Simulation summary

| Formula | Space group | Theory | Result |
|---|---|---|---|
| Ta-W-Nb compound Ta2W3Nb2 | R-3m, #166 | PET-MAD-S 1.6 (machine-learned potential) | C44 57.70 GPa; Poisson's ratio νH in the Hill approximation 0.338; polycrystalline P-wave velocity 4.074 km s⁻¹; shear sound speed (polycrystalline) 2.015 km s⁻¹; elastic Debye temperature θD 261.6 K |
| titanium bismuth antimonide Ti2BiSb3 | Fmm2, #42 | DFT (PBEsol) | volume 22 A^3/atom |